Computed values

hydroxylated monoclinic ZrO2(-111), with 4.5 bridging OH per nm², surface Zr atom (bonded to 6 O, and to N of the adsorbate; 1.3 Å below the adsorbate-free surface's top heavy atom) beside the adsorbed product of the step O-H* + O-Hf(NEtMe)3* → (O)2Hf(NEtMe)2* + HNEtMe (earlier: Hf(NEtMe)4 binds at O-H and loses NEtMe as HNEtMe), coverage 0.75 per nm²
functional: PBEsol ΔSCF on r2SCAN+rVV10 geometries
remark: its lab check passed, but had no case like this; the product may have lower forms; less sure for a transition metal in a compound
Zr 3d5/2 binding energy shift relative to the substrate peak: -0.10 eV